Computed values

Compound  Symmetry  Case  Theory  Electronic density of states near the Fermi level (within about 0.4 eV) [states/eV per atom]
Zn₇PtSr₂  P4̄m2  Pt_Zn× (site 1 of 5), 30 atoms per supercell  DFT (r2SCAN)  0.424
VNb₂Si₂  P4/mbm  Va_Nb×, 30 atoms per supercell  optB88-vdW  0.625
Ga₂Ni₂Ca  I4/mmm  V_Ga×, 25 atoms per supercell  hybrid DFT (HSE06)  0.415
TiHf₅CN₅  Pm  -  r2SCAN-L  0.317
Pb₃Zr₅O  P6₃/mcm  Cl_O, 1-in-4 replacement  DFT-LDA  0.554
Rh₃W  P6₃/mmc  Y_Rh, 1-in-18 replacement  hybrid DFT (HSE06)  0.502
rock-salt InP  Fm3̄m  Pd_In, 1-in-16 replacement  BLYP  0.477
omega-phase Ti  -  -  vdW-DF2  1.256
TiPd2Sb  P4/mmm  Ge substituting for Sb, 1 in 8  hybrid DFT (HSE06)  0.447
Pd₂P  Fm3̄m  Zn_Pd, 1-in-16 replacement  hybrid DFT (HSE06)  0.440
Nb2AlC MAX phase  P63/mmc  Pt substituting for Nb, 1 in 16  TM  0.393
Ti₂CaO₄  Cmcm  -  BEEF-vdW  0.486